Calculated properties

thermal ALD of Rh on Rh(211) from Rh(MeCp)(chd), then O2, doses: 10 Pa for 2 s then 100 Pa for 10 s, with 5 s purges, chd: 1,3-cyclohexadiene
functional: a mean-field microkinetic model on rev-vdW-DF2 (worse than guessing on published processes)
remark: this model missed its lab check; every site acts as a step edge in the model; the precursor already loosens a ligand as it lands; the model has no sink for the precursor's carbon, so any that stays limits growth; crowding rests on a rough rule; saturation is unsure, as dense layers rebuild the surface; by-products leave only because the model's crowding weakens their binding; self-limited growth, with solid C favoured; not yet steady
net growth per cycle of rhodium at a deposition temperature of 100 °C: 1.9 atoms/nm²